Compound & Symmetry & Case & Functional & Remark & log10 of the equilibrium concentration of dissolved Cl in atoms per host atom at 100 °C & log10 of the equilibrium concentration of dissolved Cl in atoms per host atom at 400 °C & log10 of the equilibrium concentration of dissolved Cl in atoms per host atom at 800 °C \\
\hline
titanium disilicide (TiSi$_2$) & Cmcm & point defect Cl$_{\mathrm{i}}$, under 1 bar each of HCl and H2, if no compound forms & PBEsol on rescaled r²SCAN geometries & not checked against measurements & -94.2 & -54.8 & -36.4 \\
iridium monosilicide (IrSi) & Pnma & point defect Cl$_{\mathrm{i}}$, under 1 bar of Cl2, if no compound forms & r2SCAN & not checked against measurements; the small cell strains the interstitial, raising its energy & -70.1 & -41.1 & -27.5 \\
tantalum hemicarbide (Ta$_2$C) & P$\bar{3}$m1 & point defect Cl$_{\mathrm{i}}$, Cl takes a site of C and pushes that atom out, under 1 bar of Cl2, if no compound forms & r2SCAN & not checked against measurements; the lowest interstitial has a host atom off its site, which may take a high barrier to reach; in the undisturbed crystal it would dissolve less, bind to vacancies more strongly and perhaps move faster & -68.1 & -39.6 & -26.4 \\
niobium metal (Nb) & Im$\bar{3}$m & point defect Cl$_{\mathrm{i}}$, under 1 bar each of HCl and H2, if no compound forms & r²SCAN+rVV10 on rescaled r²SCAN geometries & not checked against measurements & -25.2 & -16.2 & -11.9 \\
titanium monocarbide (TiC) & Fm$\bar{3}$m & point defect Cl$_{\mathrm{i}}$, Cl takes a site of C and pushes that atom out, under 1 bar each of HCl and H2, if no compound forms & r2SCAN & not checked against measurements; the lowest interstitial has a host atom off its site, which may take a high barrier to reach & -67.4 & -39.2 & -26.0 \\
diniobium nitride (Nb$_2$N) & P$\bar{3}$1m & point defect Cl$_{\mathrm{i}}$, Cl takes a site of N and pushes that atom out, under 1 bar of Cl2, if no compound forms & RPBE on rescaled r²SCAN geometries & not checked against measurements; the lowest interstitial has a host atom off its site, which may take a high barrier to reach; in the undisturbed crystal it would dissolve less, bind to vacancies more strongly and perhaps move faster & -61.8 & -36.4 & -24.6 \\